Computed values

[optB88-vdW//r2SCAN+rVV10] amorphous Al2O3 with 7.2 OH per nm², reaction O-[C3H9Si]* + MoCp2H2 → O-MoH(C5H5)2* + [C3H9Si]H (MoCp2H2 = bis(cyclopentadienyl)dihydridomolybdenum) at a full inhibitor layer of (dimethylamino)trimethylsilane (bound by SiMe3(NMe2) + H* → SiC3H9* + C2H7N; 2.7 per nm²), less one molecule per cell,, 1.11 nm² cell (remark: not checked against measurements; from a constrained structure, not a true saddle; one patch of a glass that a learned potential made; the slab has a lower form): transition-state energy (relative to the separated reactants) = 2.08 eV, activation barrier (from the adsorbed state) = 3.17 eV
[optB88-vdW//r2SCAN+rVV10] amorphous SiO2 with 4.1×10¹⁴ OH/cm², reaction [C2H2N3]* + Hf(NMe2)4 → NMe2* + [C2H2N3]Hf(NMe2)3 (Hf(NMe2)4 = tetrakis(dimethylamido)hafnium) at a full inhibitor layer of 1,2,4-triazole (bound by triazole + OH* → C2H2N3* + H2O; 3.4 per nm²), 1.45 nm² supercell (remark: not checked against measurements; from a constrained structure, not a true saddle; one patch of a glass that a learned potential made; the slab has a lower form): transition-state energy (relative to the separated reactants) = -0.45 eV, activation barrier (from the adsorbed state) = 0.82 eV
[optB88-vdW//r2SCAN+rVV10] pristine W(110), reaction [CH2O]* + Mo(NtBu)2(NMe2)2 → NMe2* + [CH2O]Mo(NtBu)2(NMe2)* (Mo(NtBu)2(NMe2)2 = bis(tert-butylimido)bis(dimethylamido)molybdenum) at a full inhibitor layer of trimethoxy(propyl)silane (bound by Si(nPr)(OMe)3 → SiC5H13O2* + CH2O* + ½ H2; 2.0 per nm²), less one molecule per cell,, 1.48 nm² supercell (remark: not checked against measurements; an unconfirmed saddle; the reference layer relaxed to a lower form): transition-state energy (relative to the separated reactants) = -0.70 eV, activation barrier (from the adsorbed state) = 0.94 eV
[rev-vdW-DF2//r2SCAN+rVV10] pristine Ru(0001), reaction Ru(dmbd)(CO)3 → C9H9O3Ru* + H* (by C-H scission; Ru(dmbd)(CO)3 = tricarbonyl(2,3-dimethylbutadiene)ruthenium) at a full inhibitor layer of acetic acid (bound by AcOH → C2H3O2* + ½ H2; 7.6 per nm²), 1.57 nm² supercell (remark: not checked against measurements; from a constrained structure, not a true saddle; the inhibitors move aside, over an unknown barrier): transition-state energy (relative to the separated reactants) = 5.04 eV, activation barrier (from the adsorbed state) = 5.40 eV, shift of the transition-state energy by the inhibitor (inhibited less uninhibited surface, each at its best site) = 8.22 eV
[rev-vdW-DF2//r2SCAN+rVV10] TiN(111) surface with a full O monolayer at bulk-continuation N sites, one in three O present as O-H, reaction O-H* + MoCl5 → O-MoCl4* + HCl at a full inhibitor layer of trimethoxy(propyl)silane (bound by Si(nPr)(OMe)3 + H* → SiC5H13O2* + CH4O; 1.8 per nm²), less one molecule per cell,, 1.62 nm² supercell (remark: not checked against measurements): transition-state energy (relative to the separated reactants) = -1.07 eV, shift of the transition-state energy by the inhibitor (inhibited less uninhibited surface, each at its best site) = -0.31 eV, reaction energy (from the separated reactants to the adsorbed products) = -1.16 eV, reaction energy (from the separated reactants to the separated products) = -0.46 eV
[r2SCAN+rVV10] H-saturated 4H-SiC(0001) with single-bilayer steps, reaction SiH2(g) + H* → SiH3* (insertion in a surface bond) at a surface C atom at a step's edge, 2.62 nm² surface cell (remark: not checked against measurements; a barrierless path may exist; a structure isn't fully relaxed): transition-state energy (relative to the separated reactants) = 0.31 eV
[rev-vdW-DF2//r2SCAN+rVV10] clean C54-TiSi2(001), reaction [C6H6N]* + Hf(NMe2)4 → NMe2* + [C6H6N]Hf(NMe2)3 (Hf(NMe2)4 = tetrakis(dimethylamido)hafnium) at a full inhibitor layer of aniline (bound by aniline → C6H6N* + H*; 4.5 per nm²), 1.57 nm² supercell (remark: not checked against measurements; a surface atom is drawn up, over an unknown barrier; an inhibitor lifts off the surface, over an unknown barrier; from a constrained structure, not a true saddle; the slab has a lower form): transition-state energy (relative to the separated reactants) = 4.17 eV, activation barrier (from the adsorbed state) = 4.71 eV
[optB88-vdW//r2SCAN+rVV10] pristine Cu(111), reaction Ru(tmm)(CO)3 → Ru(tmm)(CO)2* + CO* (Ru(tmm)(CO)3 = tricarbonyl(trimethylenemethane)ruthenium) at a full inhibitor layer of butanethiol (bound by BuSH → C4H9S* + ½ H2; 6.1 per nm²), less one molecule per cell,, 1.48 nm² supercell (remark: not checked against measurements; from a constrained structure, not a true saddle; the inhibitors move aside, over an unknown barrier): transition-state energy (relative to the separated reactants) = 2.47 eV, activation barrier (from the adsorbed state) = 3.23 eV, shift of the transition-state energy by the inhibitor (inhibited less uninhibited surface, each at its best site) = 2.51 eV
[rev-vdW-DF2//r2SCAN+rVV10] a-Si3N4 slab terminated by NH2 (4.3 nm⁻²) and NH (4.3 nm⁻²), reaction N-H* + Ru(EtCp)(dmpd) → N-Ru(dmpd)* + EtCpH (Ru(EtCp)(dmpd) = (2,4-dimethylpentadienyl)(ethylcyclopentadienyl)ruthenium) at a full inhibitor layer of acetic acid (bound by AcOH + NH2* → C2H3O2* + NH3; 4.3 per nm²), 1.16 nm² supercell (remark: not checked against measurements; a spectator ligand has slipped on or left its metal; its edge-sharing tetrahedra may be unusually reactive; one patch of a glass that a learned potential made; the slab has a lower form): transition-state energy (relative to the separated reactants) = 2.64 eV, activation barrier (from the adsorbed state) = 3.49 eV, shift of the transition-state energy by the inhibitor (inhibited less uninhibited surface, each at its best site) = 1.47 eV, reaction energy (from the separated reactants to the adsorbed products) = 2.63 eV
[rev-vdW-DF2 on r2SCAN+rVV10 geometries] OSG (SiCOH) with two methyl groups per three Si atoms (modeled as Si27C18O45H54), reaction Si-CH3 + HBr → Si-Br + CH4 of one molecule with one Si-CH3 bond, lowest among the bonds of this kind examined (remark: barely checked against measurements; the glass is a bond-switching model; probably about 0.2 eV too low, to judge by coupled cluster on molecules): transition-state energy (relative to the free gas and the empty glass) = 1.21 eV